{"formula": "ScPd14Zn", "sg": "P4/mmm, No. 123", "case": "neutral V_{Pd} center (site 4 of 5), 32-atom cell, from the pure elements", "xc": "SevenNet-0 (machine-learned potential)", "ΔE_f [eV]": 1.04}
{"formula": "TiCo2Cu", "sg": "P4/mmm", "case": "neutral Co-on-Ti antisite, 32-atom cell, from the pure elements", "xc": "DFT-PBEsol", "ΔE_f [eV]": 2.00}
{"formula": "neptunium diboride (NpB2)", "sg": "P6/mmm, No. 191", "case": "neutral V_{B} center, 24-atom cell, B-rich", "xc": "DFT-PBEsol", "ΔE_f [eV]": 3.25}
{"formula": "Ga6As5Sb", "sg": "P3m1, No. 156", "case": "neutral V_{As} center (site 2 of 5), 36-atom cell, from the pure elements", "xc": "DFT-r2SCAN", "ΔE_f [eV]": 3.57}
{"formula": "CsVSe3", "sg": "C222_1, No. 20", "case": "neutral v_{Cs} center, 40-atom cell, from the pure elements", "xc": "r2SCAN+D3(BJ)", "remark": "doubtful: it includes the strain energy of another functional's geometry", "ΔE_f [eV]": 3.90}
{"formula": "TaFe2Sn", "sg": "Fm-3m, No. 225", "case": "neutral Sn_{Ta} center, 32-atom cell, from the pure elements", "xc": "MS1", "remark": "not the ground state; doubtful: it includes the strain energy of another functional's geometry", "ΔE_f [eV]": 1.12}
{"formula": "LaRuIrP2", "sg": "P4/nmm, No. 129", "case": "neutral La_{i} center, 30-atom cell, from the pure elements", "xc": "PET-OMAD-S (machine-learned potential)", "ΔE_f [eV]": 4.98}
{"formula": "Mn5Al", "sg": "Cmmm, No. 65", "case": "neutral V_{Mn} center (site 1 of 3), 36-atom cell, Mn-rich", "xc": "DFT-r2SCAN", "remark": "doubtful: it includes the strain energy of another functional's geometry", "ΔE_f [eV]": 1.55}
{"formula": "CaAg2GeSi", "sg": "I4mm", "case": "neutral Ge-on-Si antisite, 25-atom cell, from the pure elements", "xc": "r2SCAN-L", "remark": "doubtful: it includes the strain energy of another functional's geometry", "ΔE_f [eV]": -0.07}
{"formula": "CuNi3Sn2Sb", "sg": "Cm", "case": "neutral Ni-on-Sn antisite (6-fold site), 35-atom cell, from the pure elements", "xc": "DFT (LDA)", "remark": "doubtful: it includes the strain energy of another functional's geometry", "ΔE_f [eV]": 2.18}
{"formula": "In3Al2N3As2", "sg": "Cm", "case": "neutral In vacancy (site 1 of 3), 30-atom cell, from the pure elements", "xc": "DFT-r2SCAN", "ΔE_f [eV]": 2.02}
{"formula": "In3Ga3AlAs7", "sg": "P1", "case": "neutral As vacancy (site 4 of 7), 28-atom cell, from the pure elements", "xc": "DFT-r2SCAN", "ΔE_f [eV]": 3.16}